Computed values

Formula	Space group	System	Theory	Remark	Result
Sr<sub>2</sub>Bi<sub>2</sub>O<sub>4</sub>BrCl	Pm, monoclinic	-	DFT (PBEsol)	-	hole effective mass (harmonic mean over directions) 1.428 mₑ
sodium hexachlorozirconate (Na<sub>2</sub>ZrCl<sub>6</sub>)	R-3, rhombohedral	2D form, 3 layers	r²SCAN+D3(BJ)	-	hole effective mass (harmonic mean over directions) 6.880 mₑ
CuAgSb<sub>2</sub>S<sub>4</sub>	Pmn2<sub>1</sub>, orthorhombic	-	DFT (r2SCAN)	-	hole effective mass (harmonic mean over directions) 0.762 mₑ; energy of mixing ΔE<sub>mix</sub> (reference states: CuSbS<sub>2</sub> and AgSbS<sub>2</sub>, both in space group Pnma) 6.612 meV per atom
SnTeS<sub>4</sub>	C2/m, monoclinic	2D form, 3 layers	DFT (LDA)	-	hole effective mass (harmonic mean over directions) 0.486 mₑ
ordered Cs<sub>0.2</sub>Rb<sub>0.8</sub>Br	Immm, orthorhombic	-	DFT (LDA)	-	hole effective mass (harmonic mean over directions) 1.404 mₑ
Cs5AgBr4	I4/mmm	-	TM	-	hole effective mass (harmonic mean over directions) 0.685 mₑ
Cs<sub>2</sub>SiH<sub>6</sub>	P-3m1, trigonal	-	PBEsol+D3	-	hole effective mass (harmonic mean over directions) 1.314 mₑ
Zr<sub>6</sub>N<sub>6</sub>TeS<sub>2</sub>	P-31m, trigonal	-	HISS	-	hole effective mass (harmonic mean over directions) 0.497 mₑ; energy of mixing ΔE<sub>mix</sub> (reference states: Zr<sub>2</sub>N<sub>2</sub>Te and Zr<sub>2</sub>N<sub>2</sub>S, both in space group P-3m1) 43.53 meV per atom
CsLu2Br7	Cmmm	-	hybrid DFT (HSE06)	doubtful	hole effective mass (harmonic mean over directions) 1.731 mₑ
MgVI4	P2/m	sheet, 2 layers	HISS	doubtful	hole effective mass (harmonic mean over directions) 0.986 mₑ
Mn2GeBr6	C2/m	sheet, 1 layer	HISS	-	hole effective mass (harmonic mean over directions) 1.102 mₑ; maximum local spin moment 4.692 μ_B
MgHgGa<sub>2</sub>Al<sub>2</sub>S<sub>6</sub>Se<sub>2</sub>	P1, triclinic	-	DFT (r2SCAN)	doubtful	hole effective mass (harmonic mean over directions) 0.572 mₑ